DFT results

Task: estimate the PBE+D3(BJ) result for Bi2AlIn (space group P3m1) (remark: without LO-TO splitting).
Answer: top optical phonon 278 cm-1

Q: What does PET-OMAD-S (machine-learned potential) give for Cu2Au (space group P-3m1) (uniaxial [0001] strain of -3%, laterally clamped) (remark: without LO-TO splitting)?
A: The top optical phonon is 262 cm-1.

Q: What does PET-OMat-S (machine-learned potential) give for PbZnSSe (space group P4/mmm) (remark: without LO-TO splitting)?
A: The top optical phonon is 165 cm-1.

Q: What does GGA-PBE give for a nanosheet of GaTe (remark: without LO-TO splitting)?
A: The top optical phonon is 269 cm-1.

Q: What does GGA-PBEsol give for WC-type VN (space group P-6m2) (remark: without LO-TO splitting)?
A: The top optical phonon is 608 cm-1.

Task: estimate the GGA-PBEsol result for NbScO4 (space group P-4m2) (remark: without LO-TO splitting).
Answer: top optical phonon 659 cm-1

Q: What does DFT-LDA give for GaInPSb (space group Pmm2) (under biaxial strain of +1% in the (001) plane) (remark: without LO-TO splitting)?
A: The top optical phonon is 307 cm-1.

Task: estimate the DFT-LDA result for B2 RhAl (space group Pm-3m) (remark: without LO-TO splitting).
Answer: top optical phonon 294 cm-1

Task: estimate the PET-MAD-S 1.6 (machine-learned potential) result for CuAlSSe (space group R3m) (-2.25% biaxial strain in the (11-20) plane, other dimensions held) (remark: without LO-TO splitting).
Answer: top optical phonon 543 cm-1

Task: estimate the rigid-ion Morse (force field) result for BaCaSn2O6 (space group Amm2) (remark: without LO-TO splitting).
Answer: top optical phonon 786 cm-1

Q: What does MACE-MPA-0 (machine-learned potential) give for PbZrSr2O6 (space group P4/mmm) (remark: without LO-TO splitting)?
A: The top optical phonon is 701 cm-1.

Q: What does GGA-PBE give for CuNa3Cl4 (space group P-43m) (remark: without LO-TO splitting)?
A: The top optical phonon is 206 cm-1.